Q: What does r2SCAN give for AlB3As4 in R3m (on the lattice of AlB3P4)?
A: The average nearest-neighbor distance is 2.021 Å and the mean distance between the As site and its first-shell neighbors is 2.019 Å.